DFT results

r2SCAN predicts that the (01-13) surface of Nb2C (niobium carbide) [#164] has a surface energy of 2.79 J/m².
r2SCAN predicts that the (011) surface of Y2IrO6 [P21/c] has a surface energy of 0.82 J/m².
r²SCAN+rVV10 predicts that the (102) surface of KGaTe2 (potassium gallium telluride) [#122] has a surface energy of 0.36 J/m².
r2SCAN predicts that an AsPPt(201) slab [#198] has a surface energy of 1.68 J/m².
r2SCAN predicts that a N11Si6Y3(101) slab [#100] (remark: may be polar) has a surface energy of 2.25 J/m².
r2SCAN predicts that an intermetallic ScMg2Au3(0001) slab [#164] has a surface energy of 1.04 J/m².
PBEsol predicts that the (100) surface of BaCu2O2 [I41/amd] has a surface energy of 0.60 J/m².
r2SCAN predicts that the (10-14) surface of ErPd3Zn2 [P63/mmc] has a surface energy of 1.33 J/m².
r²SCAN+rVV10 predicts that a SbSc2Se(101) slab [#59] has a surface energy of 1.03 J/m².
LDA gives the (131) surface of Nb10C7 (niobium carbide) [#12] a surface energy of 2.78 J/m².
r2SCAN predicts that a HO2Tl(110) slab [#31] has a surface energy of 0.71 J/m².
r2SCAN predicts that the (110) surface of MgGa2O4 [P4122] has a surface energy of 1.35 J/m².
r2SCAN gives the (001) surface of AuSn7Ge16O48 [C2] a surface energy of 0.77 J/m².
r2SCAN gives an AgGe2SbTe4(001) slab [#6] a surface energy of 0.24 J/m².
r2SCAN gives an intermetallic Zr4PdGa(001) slab [#124] a surface energy of 1.81 J/m².
r2SCAN gives an intermetallic FeCo5Ga6(001) slab [#71] a surface energy of 1.54 J/m².
r2SCAN predicts that the (103) surface of ThGa2 [I41/amd] has a surface energy of 1.41 J/m².
r2SCAN predicts that an As2Ni3O8(110) slab [#64] has a surface energy of 1.21 J/m².
r2SCAN gives the (100) surface of Fe7Al12 [P-1] a surface energy of 1.68 J/m².
r2SCAN gives an intermetallic Ta2V3Os(0001) slab [#166] a surface energy of 3.44 J/m².
r²SCAN+rVV10 gives the (10-10) surface of Y2Ni12As7 [P-6] (no spin) a surface energy of 1.34 J/m².
r²SCAN+rVV10 gives a BrFTl(001) slab [#127] (remark: may be polar) a surface energy of 0.61 J/m².
r²SCAN+rVV10 predicts that an Ag2In2Se6Si(110) slab [#9] has a surface energy of 0.40 J/m².
r²SCAN+rVV10 gives a P(22-1) slab [#12] a surface energy of 0.15 J/m².